Formula & Space group & Method & Result \\
\hline
GaHfN2 & #166 & r2SCAN meta-GGA & largest atomic moment 0.09 μB; magnetisation 0.00 T; size of the spin polarisation at Fermi level 0.00 %; lead of parallel spins over the best other order -14 meV per magnetic atom \\
Pd2CoSi (101) & #62 & r2SCAN meta-GGA & work function 4.58 eV \\
V3W5Cu2 & P-1 & r2SCAN meta-GGA & calculated band gap 0.00 eV \\
La2Fe3Sn5 & #12 & r2SCAN meta-GGA & largest atomic moment 2.79 μB; magnetisation 0.00 T; size of the spin polarisation at Fermi level 0.00 %; lead of parallel spins over the best other order -15 meV per magnetic atom \\
Ta3O (01-12) & #167 & r2SCAN meta-GGA & work function 3.97 eV \\
Cs4CuGaTe4 & P-42m & r2SCAN+rVV10 & bulk modulus 16 GPa \\
BiGaO2(CO3) & #14 & r2SCAN+rVV10 & density 6.75 g/cm³; energy above competing phases -16 meV/atom; cohesive energy 5.14 eV/atom \\
VAsO4F & #13 & r2SCAN+U+rVV10 & calculated band gap 0.36 eV \\